Computed values

Cd2OBr2 [No. 164] was studied in r2SCAN+rVV10, where its crystal density equals 6.29 g/cc and its E_coh equals 2.72 eV/atom.

Within r2SCAN+rVV10, the (010) facet of Rb2SnO2 [No. 14] is found to have an ionization potential (IP) of 3.5 eV.

Within DFT (PBE), the (112) facet of Ca5Au3 [No. 140] is found to have a surface energy per unit area of 0.6 J/m².

Within r2SCAN+rVV10, Ba13Pd2Pt5 [C2/m] is found to have a crystal density of 5.73 g/cc, a formation energy with respect to competing phases of 14 meV per atom, an E_coh of 4.03 eV/atom and a N(E_F) of 0.48 per eV per atom.

BaSrTe2 [No. 166] was studied in HSE06 hybrid DFT, where its theoretical direct gap E_g^dir equals 2.93 eV.

Sr4CuGaSi2 [Amm2] was studied in r2SCAN+rVV10, where its crystal density equals 3.90 g/cc, its formation energy with respect to competing phases equals 47 meV per atom, its E_coh equals 3.49 eV/atom and its N(E_F) equals 0.34 per eV per atom.

Within r2SCAN meta-GGA, HeV10Si4 [No. 97] (non-spin-polarized) is found to have a V/N of 13 A^3/atom.

Within r2SCAN meta-GGA, NiInSn [R-3m] is found to have a formation energy from the elements of -0.2 eV/atom.

Within our DFT code (PBEsol), HfO2: monoclinic HfO2 with 1 Ag, 1 C, 1 O and 1 H added, in charge state +2, structure 6d0364 is found to have an energy referenced to the starting point of 0.44 eV.

Zn4SiPo6 [No. 21] was studied in HSE06 hybrid DFT, where its theoretical energy band gap equals 0.8 eV.

alpha-thorium silicate was studied in HSE06 hybrid DFT, where its theoretical direct gap E_g^dir equals 7.00 eV.

Within VASP (PBE), a dilute solid solution of antimony in silver held at 620 °C and −1.5 GPa (remark: positive pressure is hydrostatic tension) is found to have a vacancy-impurity binding energy E_B of 0.289 eV, an energy barrier for exchange of 0.476 eV, a jump-rate prefactor of 1.93 THz and a common logarithm of the diffusion constant of the solute in cm²/sec of -9.676.

Cu4Zn2Sc2S7 [No. 160] (element: Cu, temperature: 600, vacancies: 0) was studied in PET-OMAD, by classical dynamics, where its Arrhenius activation energy of Cu diffusivity in the defect-free lattice from MD with a universal interatomic potential equals 0.24 eV.

NaBa4B3N6 [Im-3m] was studied in r2SCAN+U ΔSCF, scaled to measurement, where its estimated lowest Eu²⁺ 4f→5d absorption energy equals 2.34 eV.

The (101) facet of Zn2GeS4 [No. 121] was studied in HSE06, with the vacuum from r2SCAN, where its IP_HSE06 equals 7.12 eV and its HSE06 electron affinity equals 3.50 eV.

The (10-11) facet of CaRu6P4 [No. 187] was studied in RPBE, where its E_ad of N using RPBE equals -1.30 eV.

behoite (beryllium hydroxide) was studied in r2SCAN+rVV10, where its total magnetic moment per atom equals 0.0 μ_B/atom.

Within r2SCAN meta-GGA, NaNbN2 [No. 166] is found to have a theoretical direct gap E_g^dir of 1.59 eV.

Within HSE06 hybrid DFT, KCaP [P4/nmm] is found to have a theoretical direct gap E_g^dir of 2.69 eV.

Within G₀W₀@r2SCAN, MgCdSiSe4 [No. 82] is found to have a theoretical difference between the direct and fundamental G0W0 band gaps without excitonic effects of 0.09 eV.

SrAl2Se4 [No. 66] was studied in DD-RSH-CAM with spin-orbit coupling, where its theoretical E_g^dir − E_g (DD-RSH-CAM) equals 0.00 eV.

Within HSE06 hybrid DFT, potassium metathiosilicate [No. 12] is found to have a theoretical energy band gap of 3.8 eV.

K3Lu2Cu3S6 [No. 12] was studied in r2SCAN meta-GGA, where its total magnetic moment per atom equals 0.0 μ_B/atom.

Within HSE06 hybrid DFT, UWO6 [No. 148] is found to have a theoretical energy band gap of 3.1 eV.